{"compound": "strontium calcium selenide (SrCa3Se4)", "space_group": "R-3m", "method": "HSE06", "calculated E_g [eV]": 2.95}
{"compound": "rubidium iridium aluminum antimonide (RbIr4Al3Sb)", "space_group": "P4/nmm", "method": "HSE06", "calculated E_g [eV]": 0.00}
{"compound": "IrPt4Cu9Ga2 intermetallic", "space_group": "P4/mmm", "method": "HSE06", "calculated E_g [eV]": 0.00}
{"compound": "CaUZr22O24N16", "space_group": "Pm", "method": "r²SCANh", "calculated E_g [eV]": 2.68}
{"compound": "Rb5Li4CuMg2Zn3TeS9", "space_group": "Imm2", "method": "r²SCAN+rVV10", "calculated E_g [eV]": 1.66}
{"compound": "strontium bismuth telluride (Sr9Bi2Te6)", "space_group": "P-4m2", "method": "HSE06", "calculated E_g [eV]": 0.80}
{"compound": "Sc8CN3", "space_group": "R-3m", "method": "r²SCAN", "calculated E_g [eV]": 0.00}
{"compound": "lithium vanadium sulfide (Li16V3S11)", "space_group": "R-3m", "method": "HSE06", "calculated E_g [eV]": 2.90}